{"formula": "AlAs (aluminum arsenide)", "case": "Ni dopant on an Al site (Ni_Al), neutral, 3 unpaired electrons, 1e20 defects/cm³", "xc": "HSE06 (partly with r2SCAN force constants) + T-matrix and Boltzmann transport", "remark": "the same calculation in r2SCAN missed its lab check; leaves out scattering by the defect's spin or reorientation", "⟨τ_ph-def⁻¹⟩ at 0.5 THz (IFC perturbation only) [ns⁻¹]": 0.011, "⟨τ_ph-def⁻¹⟩ at 1 THz (IFC perturbation only) [ns⁻¹]": 0.18, "⟨τ_ph-def⁻¹⟩ at 1.5 THz (IFC perturbation only) [ns⁻¹]": 0.97, "⟨τ_ph-def⁻¹⟩ at 2 THz (IFC perturbation only) [ns⁻¹]": 6.6, "⟨τ_ph-def⁻¹⟩ at 3 THz (IFC perturbation only) [ns⁻¹]": 44, "⟨τ_ph-def⁻¹⟩ at 4 THz (IFC perturbation only) [ns⁻¹]": 41}
{"formula": "SiC", "sg": "F-43m", "case": "Be on Si's site at the C core of the 90° Shockley partial, Burgers vector 1/6⟨112⟩, line along ⟨110⟩, glide plane (111), core structure: glide set, with the double-period reconstruction, one defect per 12.3 Å of line", "xc": "r2SCAN", "remark": "this method missed its lab check in Si", "defect–dislocation binding energy at midgap E_F, q = 0 at the core and q = -1 in the bulk, positive for attraction [eV]": 1.07, "binding energy to the dislocation in charge state 0 (positive = attractive) [eV]": 1.76, "binding energy to the dislocation in charge state -1 (positive = attractive) [eV]": 1.12, "binding energy to the dislocation in charge state -2 (positive = attractive) [eV]": 0.37}
{"formula": "zero-bias MIM junction of FE HfO2(111) (Pca2_1) with Re(0001) on both sides", "case": "6 cation planes thick, hcp Re strained to fit the film, abrupt single-domain model, polarization counted from cubic fluorite", "xc": "PBEsol on r2SCAN+rVV10 geometries", "remark": "not checked against measurements", "internal electric field along the film normal (positive along the polarization) [MV/cm]": 1.2}
{"formula": "Al7BN8", "sg": "Cm", "case": "Ru dopant on an Al site (Ru_Al), an ordered alloy, on the 4b site with 4 N neighbours at a mean 1.90 Å", "xc": "DD-RSH-CAM", "remark": "a charge may not be stable; the carriers may be the host's own", "lowest value of q among the stable charge states [e]": -4}